Calculated properties

compound & case & functional & remark & result \\
\hline
gas-phase reaction Ti(NH2)2I2 + NH3 → Ti(NH2)3I + HI & - & transition-state theory with Eckart tunneling on ωB97M-V//ωB97X-D3(BJ) & this method missed its lab check on rates & log10 of the fraction of collisions leading to reaction at 100 °C (high-pressure limit) -11.4; log10 of the fraction of collisions leading to reaction at 200 °C (high-pressure limit) -10.0; log10 of the fraction of collisions leading to reaction at 300 °C (high-pressure limit) -9.0; log10 of the fraction of collisions leading to reaction at 400 °C (high-pressure limit) -8.3 \\
CrO2Cl2 + SiH3N(CH3)2 → CrO2(N(CH3)2)Cl + SiH3Cl (ligand exchange, gas phase) & - & transition-state theory with Eckart tunneling on ωB97M-V//ωB97X-D3(BJ) & not checked against measurements & log10 of the fraction of collisions leading to reaction at 100 °C (high-pressure limit) -11.2; log10 of the fraction of collisions leading to reaction at 200 °C (high-pressure limit) -10.3; log10 of the fraction of collisions leading to reaction at 300 °C (high-pressure limit) -9.7; log10 of the fraction of collisions leading to reaction at 400 °C (high-pressure limit) -9.2 \\
the gas-phase ligand exchange GaHF2 + SiH4 → GaH2F + SiH3F & - & transition-state theory with Eckart tunneling on ωB97M-V//ωB97X-D3(BJ) & not checked against measurements & log10 of the fraction of collisions leading to reaction at 100 °C (high-pressure limit) -7.1; log10 of the fraction of collisions leading to reaction at 200 °C (high-pressure limit) -6.4; log10 of the fraction of collisions leading to reaction at 300 °C (high-pressure limit) -5.9; log10 of the fraction of collisions leading to reaction at 400 °C (high-pressure limit) -5.6 \\
gas-phase abstraction pathway from CoH(PF3)4 + H to Co(PF3)4 + H2 & - & transition-state theory with Eckart tunneling on ωB97M-V//ωB97X-D3(BJ) & not checked against measurements; in ωB97M-V at 300 °C it's limited by collisions, so only an upper bound; part of the path wasn't followed, so the barrier may be higher; overstated, as the saddle lies below the reactants & log10 of the fraction of collisions leading to reaction at 100 °C (high-pressure limit) 0.0; log10 of the fraction of collisions leading to reaction at 200 °C (high-pressure limit) 0.0; log10 of the fraction of collisions leading to reaction at 300 °C (high-pressure limit) 0.0; log10 of the fraction of collisions leading to reaction at 400 °C (high-pressure limit) 0.0 \\
the gas-phase oxidative addition Ru(cod)(CO)2 + CH3CH2I → Ru(C2H5)(cod)I(CO)2 & cod: 1,5-cyclooctadiene & transition-state theory with Eckart tunneling on ωB97M-V//ωB97X-D3(BJ) & this method missed its lab check on rates; may be far slower at low pressure; backside and radical paths weren't searched & log10 of the fraction of collisions leading to reaction at 100 °C (high-pressure limit) -15.5; log10 of the fraction of collisions leading to reaction at 200 °C (high-pressure limit) -13.7; log10 of the fraction of collisions leading to reaction at 300 °C (high-pressure limit) -12.5; log10 of the fraction of collisions leading to reaction at 400 °C (high-pressure limit) -11.6 \\
gas-phase reaction WBr5 + CH3OH → W(CH3O)Br4 + HBr & - & transition-state theory with Eckart tunneling on ωB97M-V//ωB97X-D3(BJ) & this method missed its lab check on rates; strong spin-orbit coupling is left out & log10 of the fraction of collisions leading to reaction at 100 °C (high-pressure limit) -4.9; log10 of the fraction of collisions leading to reaction at 200 °C (high-pressure limit) -5.0; log10 of the fraction of collisions leading to reaction at 300 °C (high-pressure limit) -5.0; log10 of the fraction of collisions leading to reaction at 400 °C (high-pressure limit) -5.1 \\
oxidative addition RuCl4(g) + N2H4(g) → Ru(NH2)2Cl4(g) & - & transition-state theory with Eckart tunneling on ωB97M-V//ωB97X-D3(BJ) & this method missed its lab check on rates; a ground state's spin is unsure; spin-contaminated; needs a change of spin, so may be far slower; may be far slower at low pressure; the pair may be trapped as a complex & base-10 logarithm of the probability of reaction per collision on the triplet surface at 100 °C in the high-pressure limit -13.8; base-10 logarithm of the probability of reaction per collision on the triplet surface at 200 °C in the high-pressure limit -11.8; base-10 logarithm of the probability of reaction per collision on the triplet surface at 300 °C in the high-pressure limit -10.4; base-10 logarithm of the probability of reaction per collision on the triplet surface at 400 °C in the high-pressure limit -9.4 \\
homogeneous gas-phase step Pt(2,4-pentanedionate)2 + O ⟶ Pt(CH3C(O)CHC(CH2)O)(2,4-pentanedionate) + OH & acac: acetylacetonate & transition-state theory with Eckart tunneling on ωB97M-V//ωB97X-D3(BJ) & not checked against measurements & log10 of the fraction of collisions leading to reaction at 100 °C (high-pressure limit) -4.8; log10 of the fraction of collisions leading to reaction at 200 °C (high-pressure limit) -4.4; log10 of the fraction of collisions leading to reaction at 300 °C (high-pressure limit) -4.0; log10 of the fraction of collisions leading to reaction at 400 °C (high-pressure limit) -3.8 \\
gas-phase reaction MoCp2 + cyclo[NHSiH2NHSiH2] → MoH(cyclo[NSiH2NHSiH2])Cp2 & second reactant: a molecular model of a silazane ring of two Si; surface modeled: silicon nitride & transition-state theory with Eckart tunneling on ωB97M-V//ωB97X-D3(BJ) & not checked against measurements; a structure keeps a stray imaginary mode; needs a change of spin, so may be far slower; another path, which needs no crossing of spins, may set the rate & common logarithm of the limiting high-pressure reaction probability per collision via the singlet route at 100 °C -12.4; common logarithm of the limiting high-pressure reaction probability per collision via the singlet route at 200 °C -11.2; common logarithm of the limiting high-pressure reaction probability per collision via the singlet route at 300 °C -10.3; common logarithm of the limiting high-pressure reaction probability per collision via the singlet route at 400 °C -9.7 \\
gas-phase ligand-exchange reaction Ta(CH3)3Cl2 + GeH4 → TaH(CH3)3Cl + GeH3Cl & - & transition-state theory with Eckart tunneling on ωB97M-V//ωB97X-D3(BJ) & not checked against measurements & log10 of the fraction of collisions leading to reaction at 100 °C (high-pressure limit) -22.9; log10 of the fraction of collisions leading to reaction at 200 °C (high-pressure limit) -18.9; log10 of the fraction of collisions leading to reaction at 300 °C (high-pressure limit) -16.3; log10 of the fraction of collisions leading to reaction at 400 °C (high-pressure limit) -14.4 \\
protolysis reaction NbBr5(g) + (CH3)2NNH2(g) → Nb(CH3N(CH3)NH)Br4(g) + HBr(g) & - & transition-state theory with Eckart tunneling on ωB97M-V//ωB97X-D3(BJ) & this method missed its lab check on rates; overstated, as the saddle lies below the reactants & log10 of the fraction of collisions leading to reaction at 100 °C (high-pressure limit) -4.3; log10 of the fraction of collisions leading to reaction at 200 °C (high-pressure limit) -4.7; log10 of the fraction of collisions leading to reaction at 300 °C (high-pressure limit) -5.0; log10 of the fraction of collisions leading to reaction at 400 °C (high-pressure limit) -5.1 \\
gas-phase ligand exchange Sn(CH3)4 + Si(CH3)3(N(CH3)2) → Sn(N(CH3)2)(CH3)3 + Si(CH3)4 & - & transition-state theory with Eckart tunneling on ωB97M-V//ωB97X-D3(BJ) & not checked against measurements & log10 of the fraction of collisions leading to reaction at 100 °C (high-pressure limit) -37.0; log10 of the fraction of collisions leading to reaction at 200 °C (high-pressure limit) -30.8; log10 of the fraction of collisions leading to reaction at 300 °C (high-pressure limit) -26.8; log10 of the fraction of collisions leading to reaction at 400 °C (high-pressure limit) -23.9 \\
gas-phase reaction Hf(CH3O)4 + HI → Hf(CH3O)3I + CH3OH & - & transition-state theory with Eckart tunneling on ωB97M-V//ωB97X-D3(BJ) & this method missed its lab check on rates; overstated, as the saddle lies below the reactants & log10 of the fraction of collisions leading to reaction at 100 °C (high-pressure limit) -2.7; log10 of the fraction of collisions leading to reaction at 200 °C (high-pressure limit) -2.9; log10 of the fraction of collisions leading to reaction at 300 °C (high-pressure limit) -3.0; log10 of the fraction of collisions leading to reaction at 400 °C (high-pressure limit) -3.1 \\
gas-phase reaction GeH4 + CH3CH(CH3)OH → GeH3OCH(CH3)2 + H2 & - & transition-state theory with Eckart tunneling on ωB97M-V//ωB97X-D3(BJ) & this method missed its lab check on rates & log10 of the fraction of collisions leading to reaction at 100 °C (high-pressure limit) -28.4; log10 of the fraction of collisions leading to reaction at 200 °C (high-pressure limit) -23.5; log10 of the fraction of collisions leading to reaction at 300 °C (high-pressure limit) -20.1; log10 of the fraction of collisions leading to reaction at 400 °C (high-pressure limit) -17.7 \\
gas-phase ligand-exchange reaction WO2Cl2 + SiH2Cl2 → WH(O)2Cl + SiHCl3 & - & transition-state theory with Eckart tunneling on ωB97M-V//ωB97X-D3(BJ) & not checked against measurements & log10 of the fraction of collisions leading to reaction at 100 °C (high-pressure limit) -20.5; log10 of the fraction of collisions leading to reaction at 200 °C (high-pressure limit) -17.4; log10 of the fraction of collisions leading to reaction at 300 °C (high-pressure limit) -15.4; log10 of the fraction of collisions leading to reaction at 400 °C (high-pressure limit) -13.9 \\
gas-phase ligand-exchange reaction GaH2(CH3) + AlH3 → GaH3 + AlH2(CH3) & - & transition-state theory with Eckart tunneling on ωB97M-V//ωB97X-D3(BJ) & not checked against measurements; overstated, as the saddle lies below the reactants; the pair may be trapped as a complex & log10 of the fraction of collisions leading to reaction at 100 °C (high-pressure limit) -0.1; log10 of the fraction of collisions leading to reaction at 200 °C (high-pressure limit) -0.4; log10 of the fraction of collisions leading to reaction at 300 °C (high-pressure limit) -1.0; log10 of the fraction of collisions leading to reaction at 400 °C (high-pressure limit) -1.4 \\
gas-phase reaction SiCl3CH3 + HCl → SiCl4 + CH4 & - & transition-state theory with Eckart tunneling on ωB97M-V//ωB97X-D3(BJ) & this method missed its lab check on rates & log10 of the fraction of collisions leading to reaction at 100 °C (high-pressure limit) -34.4; log10 of the fraction of collisions leading to reaction at 200 °C (high-pressure limit) -28.1; log10 of the fraction of collisions leading to reaction at 300 °C (high-pressure limit) -23.9; log10 of the fraction of collisions leading to reaction at 400 °C (high-pressure limit) -21.0 \\
reaction MoO2Br2 + CH3C(O)OH → MoO2(CH3C(O)O)Br + HBr in the gas phase & - & transition-state theory with Eckart tunneling on ωB97M-V//ωB97X-D3(BJ) & this method missed its lab check on rates & log10 of the fraction of collisions leading to reaction at 100 °C (high-pressure limit) -9.9; log10 of the fraction of collisions leading to reaction at 200 °C (high-pressure limit) -9.0; log10 of the fraction of collisions leading to reaction at 300 °C (high-pressure limit) -8.5; log10 of the fraction of collisions leading to reaction at 400 °C (high-pressure limit) -8.0 \\
gas-phase abstraction Mo((CH3)3CN)2Cl2 + CH3 → Mo((CH3)3CN)2Cl + CH3Cl & - & transition-state theory with Eckart tunneling on ωB97M-V//ωB97X-D3(BJ) & not checked against measurements & log10 of the fraction of collisions leading to reaction at 100 °C (high-pressure limit) -16.0; log10 of the fraction of collisions leading to reaction at 200 °C (high-pressure limit) -13.5; log10 of the fraction of collisions leading to reaction at 300 °C (high-pressure limit) -11.8; log10 of the fraction of collisions leading to reaction at 400 °C (high-pressure limit) -10.6 \\
gas-phase reaction RuOF4 + HI → RuOF3I + HF & - & transition-state theory with Eckart tunneling on ωB97M-V//ωB97X-D3(BJ) & this method missed its lab check on rates; part of the path wasn't followed, so the barrier may be higher & log10 of the fraction of collisions leading to reaction at 100 °C (high-pressure limit) -10.7; log10 of the fraction of collisions leading to reaction at 200 °C (high-pressure limit) -9.2; log10 of the fraction of collisions leading to reaction at 300 °C (high-pressure limit) -8.1; log10 of the fraction of collisions leading to reaction at 400 °C (high-pressure limit) -7.4 \\
gas-phase reaction GeH3OH + H2O → GeH2(OH)2 + H2 & - & transition-state theory with Eckart tunneling on ωB97M-V//ωB97X-D3(BJ) & this method missed its lab check on rates & log10 of the fraction of collisions leading to reaction at 100 °C (high-pressure limit) -26.3; log10 of the fraction of collisions leading to reaction at 200 °C (high-pressure limit) -21.8; log10 of the fraction of collisions leading to reaction at 300 °C (high-pressure limit) -18.7; log10 of the fraction of collisions leading to reaction at 400 °C (high-pressure limit) -16.6 \\